Computed values

* Sr2Pd3Ga2 (C2/m, No. 12): r2SCAN meta-GGA reflection dip wavelength λ_dip 420 nm, dip reflectivity R_dip 39 %
* Rh2GaAl (Fm-3m, No. 225): r2SCAN meta-GGA reflection dip wavelength λ_dip 550 nm, dip reflectivity R_dip 41 %
* Au3SnBi2 (Cmcm, No. 63): r2SCAN+rVV10 reflection dip wavelength λ_dip 420 nm, dip reflectivity R_dip 60 %
* MgIrSn4 (I4/mcm): r2SCAN meta-GGA reflection dip wavelength λ_dip 500 nm, dip reflectivity R_dip 57 %
* Sc4GaAsTe2 (P2/m, No. 10): r2SCAN meta-GGA reflection dip wavelength λ_dip 570 nm, dip reflectivity R_dip 35 %
* Ho3Ir2Ge3 (Cmcm, No. 63): r2SCAN meta-GGA reflection dip wavelength λ_dip 540 nm, dip reflectivity R_dip 40 %
* ZrPdPtZn (F-43m, No. 216): r2SCAN meta-GGA reflection dip wavelength λ_dip 540 nm, dip reflectivity R_dip 34 %
* ZnZr4N3 (P63/mmc, No. 194): r2SCAN meta-GGA reflection dip wavelength λ_dip 580 nm, dip reflectivity R_dip 57 %